First-principles data

cubic Ca4Po3Te (Pm-3m, no. 221) / PET-MAD-S 1.6 (machine-learned potential) / G_Hill 25.95 GPa / Young's modulus (Voigt–Reuss–Hill average) 63.62 GPa / Γ-point frequency of the computational cell's topmost phonon branch 152.2 cm^-1 / mixing energy relative to CaPo and CaTe in the Fm-3m structure 2.572 meV/atom / polycrystalline Poisson's ratio ν (Hill average) 0.226 / vL (polycrystal) 3.625 km/s
tetragonal PdAuAgCu (P4mm, no. 99) / v2-sregTM / density of states within about 0.2 eV of the Fermi energy 0.304 states/eV per atom / mean carrier speed at the Fermi energy 8.729 10⁵ m/s
RhPt2 (I41/amd), (101) surface, 7.6 Å film / TM / density of states within about 0.2 eV of the Fermi energy 1.750 states/eV per atom
orthorhombic Cu2CdSnS2Se2 (Fmm2, no. 42), bismuth-on-tin substitution (BiSn), substitution level 1/4 / PBEsol (remark: doubtful) / total spin moment per cell 0.275 μB / largest local spin magnetic moment μ_spin 0.029 μB
tetragonal Y3Zn2Ga(110) surface (P4/mmm, no. 123), t_film = 7.5 Å / WC / density of states within about 0.2 eV of the Fermi energy 0.828 states/eV per atom
MgGa3 (I4/mmm), Li substituting for Ga (site 1 of 2), 6.67% Li / optB88-vdW / density of states within about 0.4 eV of the Fermi energy 0.352 states/eV per atom
Sc2ZnGa, thin (110)-oriented layer, ca. 9 Å thick, outermost gallium exchanged for gold / WC / density of states within about 0.2 eV of the Fermi energy 0.805 states/eV per atom
tetragonal Mg2AgInS4 (I-42m, no. 121), bismuth-on-magnesium substitution (BiMg), substitution level 1/10 / r2SCAN+rVV10 (remark: doubtful: the moment doesn't fit the electron count, so bands are partly filled on this k-mesh) / total spin moment per cell 0.750 μB / largest local spin magnetic moment μ_spin 0.193 μB
triclinic CuTa2O6(001) surface (P-1, no. 2), t_film = 11.9 Å / PBEsol+DMFT (remark: not the ground state) / max. long-lived d moment (PM state) 0.866 μB / largest instantaneous d-shell magnetic moment 0.949 μB
monoclinic Sb6SSe3Te5 (Cm, no. 8), atomically thin sheet, 1 monolayer / r2SCAN+D3(BJ) (remark: doubtful) / ionization potential (IP) 5.22 eV
BaPd2P4 (I4/mmm), (100) surface, 3.4 Å film / r²SCAN / WF 4.66 eV
orthorhombic Ca3MnCo2Ru3P6 (F222, no. 22) / PET-OMat-S (machine-learned potential) / G_Hill 67.91 GPa / Young's modulus (Voigt–Reuss–Hill average) 159.2 GPa / Γ-point frequency of the computational cell's topmost phonon branch 421.7 cm^-1 / mixing energy relative to CaMnRuP2 and CaCoRuP2 in the I-4m2 structure -8.407 meV/atom / polycrystalline Poisson's ratio ν (Hill average) 0.172 / vL (polycrystal) 5.536 km/s
Sc8As3SeS4 (R-3m), I substituting for S (site 1 of 2), 1 in 8 / r²SCAN / density of states within about 0.4 eV of the Fermi energy 0.464 states/eV per atom
monoclinic CdZnSSe(010) surface (Pm, no. 6), t_film = 18.1 Å / PBEsol / electron affinity 4.30 eV
Cs2Au2SnS4 (Fddd), neutral H interstitial, 36-atom cell / HSE06 (remark: doubtful: a hybrid seldom loses a moment, so this one has probably kept a false state from its start) / theoretical largest gap near EF 1.671 eV / theoretical highest occupied to lowest unoccupied eigenvalue gap 0.000 eV / total spin moment per cell 0.000 μB / largest local spin magnetic moment μ_spin 0.000 μB
tetragonal MgNbPt2 (P4/mmm, no. 123), neutral hydrogen interstitial defect (H_i), 32-site supercell / r²SCAN / maximum host-atom displacement Δr_max 0.060 Å